{"formula": "clean Ru(0001) surface", "case": "WF6 adsorbed, slab cell with a surface area of 1.01 nm²", "xc": "r2SCAN+rVV10", "closest W···Ru contact, W of the molecule to Ru of the surface [Å]": 2.42, "closest F···Ru contact, F of the molecule to Ru of the surface [Å]": 2.06, "maximum W-F bond elongation upon adsorption [%]": 16, "Bader net charge of the adsorbate [e]": -1.10}